{"compound": "manganese (Mn)", "space_group": "Fmmm, #69", "system": "at 10 GPa", "method": "DFT-PBEsol", "electronic density of states near the Fermi level (within about 0.4 eV) [states/eV per atom]": 1.723, "maximum spin magnetic moment on a single atom [Bohr magnetons]": 1.197, "expt.": "Mn (α, I-43m) at ambient pressure: ordered moment = 1.9 μB (for Mn, site I, low temperature)"}